Q: What does rev-vdW-DF2 give for S4 Sn1 Sr2 (P2₁/m)?
A: The calculated VBM–CBM gap is 2.07 eV.

Task: estimate the r2SCAN+rVV10 result for HfZrPtSe6 (P3m1) (+0.5% biaxial strain in the (0001) plane).
Answer: frequency of the lowest Γ-point optical mode (negative values denote imaginary frequencies) 19.93 cm⁻¹

Q: What does r2SCAN give for Ag1 Co1 Cu1 Ti1 (P4mm)?
A: The volume is 13.8 Å³/atom.

Task: estimate the OFR2 result for AgLaSn (P63/mmc) (on the lattice of MgLaSn).
Answer: electronic density of states near the Fermi level (within about 0.2 eV) 0.493 states/eV per atom

Q: What does PET-OMat-S (machine-learned potential) give for Al1 In2 N3 (I4̄m2) ((001) biaxial strain, ε = -0.75%)?
A: The volume is 14.0 Å³/atom.

Q: What does r2SCAN give for Ba1 F3 Fr1 (R3c)?
A: The formation enthalpy is -3.57 eV atom⁻¹.

Task: estimate the LDA result for Mg2 O3 Zn1 (Immm).
Answer: calculated VBM–CBM gap 1.46 eV

Q: What does r2SCAN give for Cd1 Se2 Te3 Zn4 (R3m) (uniaxially strained by -2% along [11̄00])?
A: The frequency of the lowest Γ-point optical mode (negative values denote imaginary frequencies) is 25.30 cm⁻¹.

Task: estimate the r2SCAN+D3(BJ) result for Bi2Se2IBr (Pm).
Answer: calculated VBM–CBM gap 1.57 eV

Task: estimate the HSE06 result for Ge1 N8 Si3 Zn4 (P1) (under 6 GPa pressure).
Answer: calculated lowest direct bandgap 4.833 eV

Q: What does PBEsol give for Al2 As1 In2 N3 (Cm)?
A: The formation enthalpy is -0.37 eV atom⁻¹.

Q: What does HSEsol give for Ba2Ag2SO3 (Fmmm)?
A: The calculated VBM–CBM gap is 0.00 eV.

Task: estimate the PBEsol result for Ba1 Ge1 In2 Mg1 (Imm2).
Answer: volume 26.7 Å³/atom

Q: What does PBEsol give for Mg3YCu4 (P4/mmm)?
A: The stiffness matrix element C33 is 104.2 GPa, the stiffness matrix element C44 is 37.47 GPa, the VRH Poisson's ratio is 0.317, the isotropic aggregate V_P is 4.744 km s⁻¹, the transverse wave speed c_T in a polycrystalline solid is 2.454 km s⁻¹ and the Debye temperature Θ_D from the average sound velocity is 320.8 K.

Q: What does MACE-MPA-0 (machine-learned potential) give for In3 Mg1 Sr2 (Cm) (remark: without LO-TO splitting)?
A: The highest phonon wavenumber at q = 0 (without LO–TO splitting) is 205 cm⁻¹.

Q: What does PBEsol give for Ba2 Sb2 Se5 (P2₁/c) (remark: without LO-TO splitting)?
A: The highest phonon wavenumber at q = 0 (without LO–TO splitting) is 227 cm⁻¹.